Simulation summary

rev-vdW-DF2 predicts that Cd2ZnSeTe2 [#119] has a volume of 32 Å³/atom.
LDA predicts that TaVPt6 [#65] has a volume of 15 Å³/atom.
PBEsol gives Ti6HfV2In3 [#65] a volume of 17 Å³/atom.
HSE06 gives TiMg2 [P6/mmm] a volume of 20 Å³/atom.
r2SCAN+rVV10 predicts that ScAs3Se2Te4 [#160] has a volume of 27 Å³/atom.
r2SCAN predicts that LaNiBi [#194] has a volume of 25 Å³/atom.
MACE-MPA-0 (machine-learned potential) gives TaVNbRu [#99] a volume of 16 Å³/atom.
PET-OMAD-S (machine-learned potential) predicts that InGaB2N4 [#121] (under 3 GPa) has a volume of 9 Å³/atom.